Computed values

| formula | space group | case | theory | γ_surf [J/m^2] |
|---|---|---|---|---|
| (110) Pd2NiAu3Sn6 surface | C2/m | 8.1 Å thick film | PBEsol | 1.0 |
| (100) Ca2HfO4 surface | Pbam | 14.2 Å thick film | PET-OMat-S (machine-learned potential) | 1.3 |